Within mBEEF, Pd2PtIrGe4 [Pm, #6] (remark: doubtful: it includes the strain energy of another functional's geometry) is found to have a ΔE_mix vs. Pmn21 IrPdGe2 and Pmn21 PtPdGe2 of -3.620 meV atom⁻¹.